{"compound": "Rb2TeCl4Br2", "space_group": "No. 139", "system": "+1.6% uniaxial deformation along [110], cell otherwise fixed", "method": "HSE06 hybrid DFT", "electron effective mass [mₑ]": 0.57}
{"compound": "MnIrO4", "space_group": "P2/m", "system": "+2% biaxial strain in the (100) plane, other dimensions held", "method": "DFT-LDA", "density of states within about 0.2 eV of the Fermi energy [states/eV per atom]": 0.492, "spin polarization around the Fermi energy [%]": 31.40, "largest local spin magnetic moment μ_spin [μ_B]": 2.745}
{"compound": "SnMgSSe", "system": "2D slab, biaxially strained in plane by +0.75%", "method": "WC", "harmonic mean of the directional hole effective masses [mₑ]": 1.404, "strain energy Es [meV atom⁻¹]": 1.204, "mean in-plane 2D stress (positive = tensile) [N/m]": 0.673}
{"compound": "Ni4InSn2Sb", "space_group": "I4/mmm", "method": "DFT (PBEsol)", "density of states within about 0.2 eV of the Fermi energy [states/eV per atom]": 0.621}
{"compound": "La3YSc2O9", "space_group": "P3m1", "method": "HSE06 hybrid DFT", "electron effective mass [mₑ]": 1.28}
{"compound": "Pb3Mg2Se2Te3", "space_group": "No. 160", "method": "DFT (PBEsol)", "volume [Å^3/atom]": 28.3}
{"compound": "Cs2MoOCl5", "space_group": "No. 107", "method": "MGGAC", "magnetization M [μB per atom]": 0.11}
{"compound": "BaScRhO6", "space_group": "No. 149", "method": "MACE-MPA-0 (machine-learned potential)", "minimum optical phonon frequency ω_min at the Γ point (imaginary modes negative) [1/cm]": 64.31}
{"compound": "Rh2CuAl4", "space_group": "No. 166", "method": "MACE-MPA-0 (machine-learned potential)", "remark": "without LO-TO splitting", "ω_max(Γ) [1/cm]": 331}
{"compound": "AgCuHgZrS4", "space_group": "I-4", "method": "PET-OMAD-S (machine-learned potential)", "volume [Å^3/atom]": 22.1}
{"compound": "KLaRu2O6", "space_group": "No. 123", "method": "r2SCAN meta-GGA", "ΔHf [eV/atom]": -1.99}
{"compound": "TaPt2Ni", "space_group": "No. 119", "method": "DFT (PBEsol)", "density of states within about 0.2 eV of the Fermi energy [states/eV per atom]": 0.384, "average vF [10⁵ m/s]": 4.766, "modulus of rigidity (Hill average) [GPa]": 110.0, "Hill Young's modulus EH [GPa]": 291.5, "ΔE relative to Pmmn [meV atom⁻¹]": 65.56, "Poisson's ratio (Hill)": 0.324}